First-principles data

NbNiAs2 (Pnma), r2SCAN structure, axes b < a < c by r2SCAN+SOC => ballistic conductance per unit area across the (111) plane 0.313 ×10¹⁵ S/m²
RuB2-type osmium diboride, crystal structure from r2SCAN, cell edges a, c, b in order of increasing length by r²SCAN => ballistic conductance per unit area across the (001) plane 0.440 ×10¹⁵ S/m², ballistic conductance per unit area across the (100) plane 0.436 ×10¹⁵ S/m², ballistic conductance per unit area across the (010) plane 0.551 ×10¹⁵ S/m², ballistic conductance per unit area across the (110) plane 0.453 ×10¹⁵ S/m², ballistic conductance per unit area across the (101) plane 0.452 ×10¹⁵ S/m², ballistic conductance per unit area across the (011) plane 0.500 ×10¹⁵ S/m²
tetragonal LaIrAs (I4_1md, #109), relaxed using the r2SCAN functional by HSE => ballistic conductance per unit area across the (001) plane 0.247 ×10¹⁵ S/m², ballistic conductance per unit area across the (100) plane 0.323 ×10¹⁵ S/m², ballistic conductance per unit area across the (110) plane 0.389 ×10¹⁵ S/m², ballistic conductance per unit area across the (101) plane 0.333 ×10¹⁵ S/m², ballistic conductance per unit area across the (111) plane 0.390 ×10¹⁵ S/m²
D0a NbNi3, crystal structure from r2SCAN, cell edges a, c, b in order of increasing length by r²SCAN => ballistic conductance per unit area across the (111) plane 0.555 ×10¹⁵ S/m²
rhombohedral Lu3Pt4 (R-3, #148), relaxed using the r2SCAN functional by r²SCAN => ballistic conductance per unit area across the (0001) plane 0.322 ×10¹⁵ S/m², ballistic conductance per unit area across the (10-10) plane 0.295 ×10¹⁵ S/m², ballistic conductance per unit area across the (11-20) plane 0.296 ×10¹⁵ S/m², ballistic conductance per unit area across the (10-11) plane 0.319 ×10¹⁵ S/m²
tetragonal tin monophosphide (SnP) (I4mm, #107) by HSE (remark: not checked against measurements) => ballistic conductance per unit area across the (001) plane 0.216 ×10¹⁵ S/m², ballistic conductance per unit area across the (100) plane 0.776 ×10¹⁵ S/m², ballistic conductance per unit area across the (110) plane 0.674 ×10¹⁵ S/m², ballistic conductance per unit area across the (101) plane 0.660 ×10¹⁵ S/m², ballistic conductance per unit area across the (111) plane 0.628 ×10¹⁵ S/m², direction-averaged specific Sharvin conductance 0.593 ×10¹⁵ S/m²
hexagonal Zr5Ge3 (P6_3/mcm, #193), relaxed using the r2SCAN functional by LAK => ballistic conductance per unit area across the (0001) plane 0.347 ×10¹⁵ S/m², ballistic conductance per unit area across the (10-10) plane 0.231 ×10¹⁵ S/m², ballistic conductance per unit area across the (11-20) plane 0.234 ×10¹⁵ S/m², ballistic conductance per unit area across the (10-11) plane 0.321 ×10¹⁵ S/m²
NiSi (Pmmn), r2SCAN structure, axes a < b < c by r²SCAN => ballistic conductance per unit area across the (111) plane 0.543 ×10¹⁵ S/m²
B20 PdAl, relaxed using the r2SCAN functional by r2SCAN+SOC => ballistic conductance per unit area across the (001) plane 0.402 ×10¹⁵ S/m², ballistic conductance per unit area across the (110) plane 0.394 ×10¹⁵ S/m², ballistic conductance per unit area across the (111) plane 0.406 ×10¹⁵ S/m²
tetragonal ditantalum silicide (Ta2Si) (I4/mcm, #140), relaxed using the r2SCAN functional by r2SCAN+SOC => ballistic conductance per unit area across the (001) plane 0.358 ×10¹⁵ S/m², ballistic conductance per unit area across the (100) plane 0.285 ×10¹⁵ S/m², ballistic conductance per unit area across the (110) plane 0.291 ×10¹⁵ S/m², ballistic conductance per unit area across the (101) plane 0.334 ×10¹⁵ S/m², ballistic conductance per unit area across the (111) plane 0.334 ×10¹⁵ S/m²
tetragonal Pd2Be (I4/mmm, #139) by TASK (remark: not checked against measurements) => ballistic conductance per unit area across the (001) plane 0.768 ×10¹⁵ S/m², ballistic conductance per unit area across the (100) plane 0.843 ×10¹⁵ S/m², ballistic conductance per unit area across the (110) plane 0.829 ×10¹⁵ S/m², ballistic conductance per unit area across the (101) plane 0.820 ×10¹⁵ S/m², ballistic conductance per unit area across the (111) plane 0.835 ×10¹⁵ S/m², direction-averaged specific Sharvin conductance 0.820 ×10¹⁵ S/m²
paolovite (Pd2Sn), crystal structure from r2SCAN, cell edges b, a, c in order of increasing length by LAK => ballistic conductance per unit area across the (111) plane 0.566 ×10¹⁵ S/m²
CaPtAl (Pnma), r2SCAN structure, axes b < a < c by r²SCAN => ballistic conductance per unit area across the (111) plane 0.545 ×10¹⁵ S/m²
C15 NaPt2, relaxed using the r2SCAN functional by GGA-PBEsol => ballistic conductance per unit area across the (001) plane 0.574 ×10¹⁵ S/m², ballistic conductance per unit area across the (110) plane 0.568 ×10¹⁵ S/m², ballistic conductance per unit area across the (111) plane 0.524 ×10¹⁵ S/m²
hexagonal dihafnium sulfide (Hf2S) (P6_3/mmc, #194), relaxed using the r2SCAN functional by r²SCAN => ballistic conductance per unit area across the (0001) plane 0.257 ×10¹⁵ S/m², ballistic conductance per unit area across the (10-10) plane 0.302 ×10¹⁵ S/m², ballistic conductance per unit area across the (11-20) plane 0.305 ×10¹⁵ S/m², ballistic conductance per unit area across the (10-11) plane 0.304 ×10¹⁵ S/m²
hexagonal PdBi (P6_3/mmc, #194), relaxed using the r2SCAN functional by GGA-PBEsol => ballistic conductance per unit area across the (0001) plane 0.714 ×10¹⁵ S/m², ballistic conductance per unit area across the (10-10) plane 0.751 ×10¹⁵ S/m², ballistic conductance per unit area across the (11-20) plane 0.775 ×10¹⁵ S/m², ballistic conductance per unit area across the (10-11) plane 0.731 ×10¹⁵ S/m²
cubic Lu3SnC (Pm-3m, #221), relaxed using the r2SCAN functional by r²SCAN => ballistic conductance per unit area across the (001) plane 0.389 ×10¹⁵ S/m², ballistic conductance per unit area across the (110) plane 0.350 ×10¹⁵ S/m², ballistic conductance per unit area across the (111) plane 0.347 ×10¹⁵ S/m²
orthorhombic TaNiP2 (Pnma, #62), crystal structure from r2SCAN, cell edges b, a, c in order of increasing length by r²SCAN => ballistic conductance per unit area across the (111) plane 0.303 ×10¹⁵ S/m²
orthorhombic NbIr (Pmma, #51) by RPBE (remark: not checked against measurements; the lattice has imaginary phonons at 295 K in one or more functionals) => ballistic conductance per unit area across the (111) plane 0.984 ×10¹⁵ S/m², direction-averaged specific Sharvin conductance 0.889 ×10¹⁵ S/m²
C14 Laves phase Li2Ca (P63/mmc), r2SCAN structure by GGA-PBEsol => ballistic conductance per unit area across the (0001) plane 0.410 ×10¹⁵ S/m², ballistic conductance per unit area across the (10-10) plane 0.571 ×10¹⁵ S/m², ballistic conductance per unit area across the (11-20) plane 0.585 ×10¹⁵ S/m², ballistic conductance per unit area across the (10-11) plane 0.553 ×10¹⁵ S/m²
hexagonal niobium disilicide, relaxed using the r2SCAN functional by HSE => ballistic conductance per unit area across the (0001) plane 0.340 ×10¹⁵ S/m², ballistic conductance per unit area across the (10-10) plane 0.349 ×10¹⁵ S/m², ballistic conductance per unit area across the (11-20) plane 0.364 ×10¹⁵ S/m², ballistic conductance per unit area across the (10-11) plane 0.376 ×10¹⁵ S/m²
Chevrel phase InMo6Se8 (R-3), r2SCAN structure by GGA-PBEsol => ballistic conductance per unit area across the (0001) plane 0.179 ×10¹⁵ S/m², ballistic conductance per unit area across the (10-10) plane 0.175 ×10¹⁵ S/m², ballistic conductance per unit area across the (11-20) plane 0.176 ×10¹⁵ S/m², ballistic conductance per unit area across the (10-11) plane 0.178 ×10¹⁵ S/m²
RhSn4 (I41/acd), r2SCAN structure by GGA-PBEsol => ballistic conductance per unit area across the (001) plane 0.318 ×10¹⁵ S/m², ballistic conductance per unit area across the (100) plane 0.348 ×10¹⁵ S/m², ballistic conductance per unit area across the (110) plane 0.361 ×10¹⁵ S/m², ballistic conductance per unit area across the (101) plane 0.355 ×10¹⁵ S/m², ballistic conductance per unit area across the (111) plane 0.364 ×10¹⁵ S/m²
Re3As7 (Im-3m), r2SCAN structure by LAK => ballistic conductance per unit area across the (001) plane 0.178 ×10¹⁵ S/m², ballistic conductance per unit area across the (110) plane 0.176 ×10¹⁵ S/m², ballistic conductance per unit area across the (111) plane 0.178 ×10¹⁵ S/m²